According to rVV10, Ta3N (P-6m2) (remark: doubtful: it includes the strain energy of another functional's geometry) has a formation enthalpy of -0.41 eV per atom.